r2SCAN ΔSCF on r2SCAN+rVV10 geometries run on pristine GaN(101̄0), surface Ga atom (bonded to 3 N, and to 2 F of the adsorbate; level with the adsorbate-free surface's top heavy atom) beside intact adsorbed MoF6, coverage 1.01 per nm² (remark: its lab check passed, but had no case like this; its calibration, in a metal, may not carry over) finished: Ga 2p3/2 binding energy (referenced to the vacuum level of the adsorbate-free surface, calibrated to one measured line) = 1122.81 eV
HSE06 ΔSCF on r2SCAN+rVV10 geometries run on bare β-Ga2O3(010), surface Ga atom (bonded to 3 O, and to F of the adsorbate; 0.1 Å below the adsorbate-free surface's top heavy atom; one of 2 alike) beside reacted WF6 (split into F5W (on Ga and O) and F (on Ga)), coverage 0.73 per nm² (remark: its lab check passed, but had no case like this; the surface is metastable, as it has a lower form; its calibration, in a metal, may not carry over; other products may be lower) finished: Ga 2p3/2 binding energy (referenced to the vacuum level of the adsorbate-free surface, calibrated to one measured line) = 1123.31 eV